* Sc<sub>4</sub>Ir<sub>7</sub>Si<sub>6</sub> (space group #229): r2SCAN energy of formation -1.13 eV per atom
* Sc<sub>2</sub>O (space group #166): r2SCAN+rVV10 energy of formation -2.09 eV per atom
* InAsSe (space group Pnma): rev-vdW-DF2 energy of formation -0.32 eV per atom
* ZnInAlO<sub>4</sub> (space group #63): r2SCAN energy of formation -2.25 eV per atom
* Zr<sub>8</sub>Sn<sub>4</sub>CN<sub>3</sub> (space group #164): PBEsol energy of formation -1.17 eV per atom
* Ho<sub>6</sub>WO<sub>12</sub> (space group #148): r2SCAN+rVV10 energy of formation -3.73 eV per atom
* CuMg<sub>2</sub>InSe<sub>4</sub> (space group #121): r2SCAN+rVV10 energy of formation -0.97 eV per atom
* RhCuGa<sub>2</sub> (space group #225): r2SCAN energy of formation -0.33 eV per atom
* Cu<sub>2</sub>InGaTe<sub>4</sub> (space group #82): r2SCAN energy of formation -0.35 eV per atom
* Ta<sub>3</sub>Te<sub>2</sub> (space group #139): rev-vdW-DF2 energy of formation -0.23 eV per atom
* NbNiSi (space group #62): r2SCAN energy of formation -0.76 eV per atom
* AuInAl (space group #129): r2SCAN energy of formation -0.38 eV per atom
* CaCu<sub>2</sub>SiTeSe<sub>3</sub> (space group #8): r2SCAN energy of formation -0.72 eV per atom
* MgAl<sub>2</sub>SiN<sub>4</sub> (space group #31): r2SCAN energy of formation -1.50 eV per atom
* InSn<sub>2</sub>S<sub>4</sub> (space group #65): r2SCAN energy of formation -0.53 eV per atom
* ZnAl<sub>10</sub>O<sub>16</sub> (space group #160): r2SCAN+rVV10 energy of formation -3.23 eV per atom